Computed values

m-ZrO2 (101) slab in vacuum (P21/c, 3 cation layers), clean surface
functional: r2SCAN+rVV10
remark: not checked against measurements; it may have no barrier to the lower form; only metastable
energy above the lowest structure found for this film: 645 meV per cation